Formula; Space group; System; Method; Result
tetragonal Ru2TlAs2; I4/mmm; -; r2SCAN; "volumetric mass density 8.39 g/cm³; atomization energy per atom 4.24 eV/atom; DOS at EF 0.559 per eV per atom"
Lu3Au3Sb4; P63mc; -; r2SCAN; "volumetric mass density 10.02 g/cm³; E_compound − E_competing phases 80 meV/atom; atomization energy per atom 4.05 eV/atom; DOS at EF 0.27 per eV per atom"
triclinic W14O41(O2); P-1; -; r2SCAN; "volumetric mass density 6.86 g/cm³; E_compound − E_competing phases 35 meV/atom; atomization energy per atom 6.34 eV/atom"
D022 VAl3; -; -; r2SCAN; "volumetric mass density 3.79 g/cm³; atomization energy per atom 4.20 eV/atom; DOS at EF 0.171 per eV per atom"
trigonal Mg2Zn2Ta2O9; P-3c1; -; r2SCAN; "volumetric mass density 7.01 g/cm³; E_compound − E_competing phases 28 meV/atom; atomization energy per atom 5.89 eV/atom"
Cu21Mn3Si3O12(PO4)5; P1; -; r2SCAN; "volumetric mass density 5.08 g/cm³; E_compound − E_competing phases 138 meV/atom"
orthorhombic NiMo17S36; Amm2; spin polarization neglected; HSE06+D3; volumetric mass density 5.26 g/cm³
Cu4S3; R-3m; -; r2SCAN; "volumetric mass density 5.24 g/cm³; E_compound − E_competing phases 29 meV/atom; atomization energy per atom 3.74 eV/atom; DOS at EF 0.41 per eV per atom"